{"compound": "Rh3Te2", "space_group": "Cmcm, orthorhombic", "system": "geometry optimized at the r²SCAN level, axis convention a < c < b", "method": "GGA-PBEsol", "ballistic conductance per area (across the (001) plane) [×10¹⁵ S/m²]": 0.364, "ballistic conductance per area (across the (100) plane) [×10¹⁵ S/m²]": 0.630, "ballistic conductance per area (across the (010) plane) [×10¹⁵ S/m²]": 0.365, "ballistic conductance per area (across the (110) plane) [×10¹⁵ S/m²]": 0.610, "ballistic conductance per area (across the (101) plane) [×10¹⁵ S/m²]": 0.581, "ballistic conductance per area (across the (011) plane) [×10¹⁵ S/m²]": 0.360}
{"compound": "MoO2Cl2/(2×1)-O/Mo(110) with half a monolayer of threefold-site O", "system": "non-dissociative adsorption, θ = 0.89 nm⁻²", "method": "r²SCAN+rVV10", "remark": "partly dissociated, with a bond stretched by over 18%", "deformation energy of the surface [eV]": 0.49, "deformation energy of the adsorbate [eV]": 3.80, "interaction energy of the deformed adsorbate and surface [eV]": -6.83, "nonlocal dispersion term of the adsorption energy [eV]": -0.64, "zero-point energy change on adsorption [eV]": 0.01, "highest harmonic wavenumber of the adsorbate [cm-1]": 691}